[MACE-MPA-0 (machine-learned potential)] zinc-blende gallium bismide, point defect Va_Bi^{×}, 32-atom host supercell, Ga-rich regime: E_f = 1.52 eV